compound; case; theory; ionization potential [eV]
TiS2 (titanium(IV) sulfide); 2D form; PBE; 5.78